Calculated properties

With DFT (PBEsol), we obtain for rutile TiO2 codoped with 1 Al_Ti and 1 P_Ti per 8 f.u. (lowest arrangement found, stress-free, space group P1, the ideal rutile cell's axes a ≤ b) (remark: not checked against measurements; undoped rutile TiO2 comes out much too soft; includes local shifts around the defects) an avg. Ti polar shift ∥ a of 0.039 angstrom, an average b-axis polar displacement of titanium atoms of 0.045 angstrom and a mean polar off-centring of titanium along the c axis of 0.009 angstrom.